Computed values

Calculations on Mg substituting for Au in CuPd6AuSn4 (space group P-3m1) (1 in 4) with DFT-PBEsol (remark: doubtful) yield a substitution energy of -1.07 eV. With DFT-PBEsol, we obtain for Mn substituting for Fe in FePt3 (space group P4/mmm) (1 in 8) a substitution energy of -0.46 eV. Calculations on cadmium incorporated on the magnesium sublattice (site 2 of 2) in Mg₂Zn₅S₇ (space group R3m) (1/6 substitution) with PET-OMAD-S+D3(BJ) (machine-learned potential) yield a substitution energy of 1.72 eV. Calculations on carbon incorporated on the oxygen sublattice in antiperovskite Ca₃SnO (1/8 substitution) with MACE-MPA-0 (machine-learned potential) yield a substitution energy of 7.25 eV. Calculations on Pb substituting for Si in Pd5Si (space group Cmcm) (1 in 6) with MACE-MPA-0 (machine-learned potential) yield a substitution energy of 2.35 eV. With DFT-PBEsol, we obtain for platinum incorporated on the palladium sublattice in BaPdZn₂ (space group Cmcm) (1/8 substitution) a substitution energy of -0.35 eV. With DFT (LDA), we obtain for selenium incorporated on the oxygen sublattice in cubic strontium titanate (1/24 substitution) (remark: doubtful: it includes the strain energy of another functional's geometry) a substitution energy of 6.88 eV. With DFT (r2SCAN), we obtain for fluorine incorporated on the hydrogen sublattice in a sheet of LuHCl (1/8 substitution) a substitution energy of -3.87 eV. With DFT-PBEsol, we obtain for lithium incorporated on the hafnium sublattice in AlB2-type hafnium diboride (1/8 substitution) a substitution energy of 3.45 eV. With DFT-PBEsol, we obtain for phosphorus incorporated on the carbon sublattice (next to 4 Si) in WSi₂C₃ (space group P3m1) (1/12 substitution) a substitution energy of 0.93 eV. Calculations on phosphorus incorporated on the nitrogen sublattice in LaZrN₂ (space group R3̄m) (1/14 substitution) with DFT-PBEsol yield a substitution energy of 2.07 eV. With hybrid DFT (HSE06), we obtain for lithium incorporated on the gold sublattice in MgAu₂Sn (space group P4/mmm) (1/16 substitution) a substitution energy of -0.34 eV. Calculations on gold incorporated on the titanium sublattice (15-fold site) in Ti₅Si₃ (pentatitanium trisilicide) (space group P6₃/mcm) (1/20 substitution) with DFT-PBEsol yield a substitution energy of 1.24 eV. Calculations on silicon incorporated on the zinc sublattice in ilmenite-type zinc metagermanate (space group R3̄) (1/8 substitution) with hybrid DFT (HSE06) yield a substitution energy of 2.62 eV. With DFT-PBEsol, we obtain for calcium incorporated on the magnesium sublattice (next to 2 Au, 4 Mg and 6 Pt) in Mg₆Pt₅Au (space group P2/m) (1/12 substitution) a substitution energy of 0.59 eV. With WC, we obtain for germanium incorporated on the gallium sublattice in In₃Ga₂N₅ (space group I4̄m2) (1/10 substitution) (remark: doubtful: it includes the strain energy of another functional's geometry) a substitution energy of 0.97 eV.